{"compound": "Ru2IrO7", "space_group": "Pnma", "method": "r2SCAN+rVV10", "net magnetization [μ_B/atom]": 0.00}
{"compound": "BaTi3N4", "space_group": "P4/nmm", "method": "r2SCAN", "net magnetization [μ_B/atom]": 0.00}